Simulation summary

| crystal | space group | system | experiment | theory | formation enthalpy [eV atom⁻¹] |
|---|---|---|---|---|---|
| Li₂₄Zr₆O₁₉(O₂)₅ | P1, #1 | - | - | r2SCAN+rVV10 | -2.44 |
| VO₂ (vanadium dioxide) | Pbca, #61 | - | V2O4 (P21/c): formation enthalpy -342 kcal/mol (298 K) | r2SCAN+U | -2.46 |
| Fe₅Co₂Al₇ | P4/mmm, #123 | - | - | r2SCAN meta-GGA | -0.31 |
| ScMg₃TiSb₄ | Cmc2₁, #36 | - | - | r2SCAN+rVV10 | -0.49 |
| HfSbPS₆ | P2₁/c, #14 | - | - | r2SCAN+rVV10 | -0.74 |
| SrCoO₂F | P2₁, #4 | spin-restricted | - | r2SCAN+U | -2.53 |
| TiMnSi₂ | Cmmm, #65 | spin-restricted | - | r2SCAN meta-GGA | -0.52 |
| Ti₂RuSi | P31m, #157 | - | - | r2SCAN meta-GGA | -0.82 |
| La₃As₄ | P-1, #2 | - | - | r2SCAN+rVV10 | -1.51 |
| W₉C | Amm2, #38 | - | - | r2SCAN meta-GGA | 0.03 |
| Zn2Ni2O5 | Cm | - | - | r2SCAN+U | -1.27 |
| NbWS₄ | P-6m2, #187 | - | - | r2SCAN meta-GGA | -1.04 |